DFT results

Calculations on RbBi2F8 (C2/m) with r2SCAN meta-GGA yield a net magnetization of 0.00 Bohr magnetons per atom.
Calculations on Ti5MoGa3 (P6_3/mcm) with r2SCAN meta-GGA yield a net magnetization of 0.12 Bohr magnetons per atom.